Simulation summary

Compound & Symmetry & Case & Theory & Result \\
\hline
rubidium bismuth molybdate (RbBiMo$_2$O$_8$) & C2/c, No. 15 & - & r²SCAN+rVV10 & calculated density 5.05 g/cm^3; energy above the lowest-energy combination of other phases 25 meV atom⁻¹; cohesive energy E$_c$ 5.25 eV per atom \\
BiSb & R-3m & - & r2SCAN & formation energy per atom 0.01 eV per atom \\
AlSn$_2$TaO$_8$ & P2, No. 3 & - & HSE06 & calculated band gap 4.94 eV \\
boron trioxide-II & - & gap: HSE06, wavelength: 589, thickness: 500 & r²SCAN with independent particles and HSE06's gap & polarization-dependent absorption edge shift 0.24 eV; optical absorption coefficient α at 589 nm 0.00 per μm; independent-particle electronic dielectric constant 2.77; Abbe number 119.0 \\